Computed values

formula & space group & system & method & remark & result \\
\hline
AlTaN2 & P3m1 & - & r2SCAN & the magnetic order is undecided & largest local moment 0.12 Bohr magnetons; magnetisation μ0M 0.04 T; abs(P(EF)) 9 % \\
La8Ti7SnRuSb7O48 & P312 & - & r2SCAN & - & heat of formation -2.7 eV atom⁻¹ \\
Y2Bi12RuO21(TeO3) & R3 & - & r2SCAN & - & density ρ 8.07 g/cm^3; energy relative to competing phases 97 meV per atom; cohesion energy 4.31 eV atom⁻¹ \\
AlMo3Si2(NH)2(OH)N6 & Cm & (0 0 1)-oriented surface & r2SCAN+D4 & may be polar & surface formation energy 2.4 J/m2 \\
Sn3(SO4)2(SeO4)4 & P-1 & - & r2SCAN+rVV10 & - & average volume per atom 13 Å³/atom \\
Ba3Fe2TiO9 & P63mc & - & HSE06 & - & heat of formation -2.4 eV atom⁻¹ \\
Fe7Si3O10(OH)8 & P1 & - & r2SCAN+U+rVV10 & the magnetic order is undecided & net magnetic moment μ 0.6 μB/atom \\
In32GeBi30Te & Pmm2 & - & r2SCAN+rVV10 & - & heat of formation 0.0 eV atom⁻¹ \\